crystal; space group; theory; formation energy [eV/atom]
MgAu12Al6; R-3; r2SCAN meta-GGA; -0.31
Ti5SiB2; I4/mcm; r2SCAN meta-GGA; -0.68
Ba4Ge2O; P21/m; r2SCAN meta-GGA; -1.18
Mg2TiSiN4; Pmn21; r2SCAN meta-GGA; -1.37